Computed values

Compound & Case & Theory & Remark & Shortest oxygen–ruthenium distance, from the molecule to the surface [Å] & Height of the precursor Ru atom above the topmost heavy atom of the undisturbed layer [Å] & Adsorbate net charge from Bader analysis [e] \\
\hline
bare Ru(0001) & RuO4 adsorbed on a full inhibitor layer of (dimethylamino)trimethylsilane (bound by SiMe3(NMe2) → SiC5H14N* + ½ H2; 1.9 per nm²), 1.57 nm² cell & r2SCAN+rVV10 & the inhibitors move aside, over an unknown barrier & 1.97 & -1.5 & -1.65 \\